| Crystal | Symmetry | System | Theory | Remark | Principal ¹¹B hyperfine value (smallest in size) [MHz] | Principal ¹¹B hyperfine value (middle in size) [MHz] | Principal ¹¹B hyperfine value (largest in size) [MHz] | Core-polarization part of the isotropic ¹¹B hyperfine coupling [MHz] |
|---|---|---|---|---|---|---|---|---|
| Si2N2O | Cmc21 | B on Si's site next to P on Si's site, charge -1, spin 1/2, about C1 symmetry, nucleus: B with 1 O at 1.47 Å and 3 N at 1.57 to 1.59 Å, part of the defect, 3.03 Å from the atom with the most spin | hybrid DFT (HSE06) | this charge is never the stable one; in a test radical the isotropic part was over 25% off the all-electron value | 63.6 | 63.8 | 82.0 | -5.45 |
| h-boron nitride | P6₃/mmc, hexagonal | B_N–Mg_B center, at the measured lattice, charge +2, spin 1/2, about Cs symmetry, nucleus: B with 3 N at 1.43 to 1.48 Å, 2.52 Å from the atom with the most spin, mean of 2 alike | hybrid DFT (HSE06) | in a test radical the isotropic part was over 25% off the all-electron value | 14.8 | 15.2 | 19.7 | -1.05 |